Simulation summary

We ran rev-vdW-DF2 on atomic O adsorbed on bare Rh(111) (coverage 1.01 per nm²) and found that its shortest bond from adsorbate O to surface Rh is 1.98 Å.